Computed values

| formula | symmetry | theory | result |
|---|---|---|---|
| SnZr6C | R-3, no. 148 | DFT (r2SCAN) | shear modulus 51.6 GPa; Young's modulus 134 GPa; Poisson ratio 0.29; density 6.69 g/cm³; hydrostatic bulk modulus 108 GPa; universal anisotropy index 0.20 |
| BaGaF6 | R-3m | DFT (r2SCAN) | bulk modulus 61 GPa |
| Sn2ZnCuBa | I-4m2, no. 119 | DFT (r2SCAN) | interband ε2 (0.5 eV) 34; interband ε2 (0.75 eV) 13; interband ε2 (1 eV) 12; interband ε2 (1.25 eV) 15; interband ε2 (1.5 eV) 16; interband ε2 (2 eV) 17 |
| ScGeSe3 | Cmc2_1, no. 36 | r2SCAN+rVV10 | volume 23.9 Å³ per atom |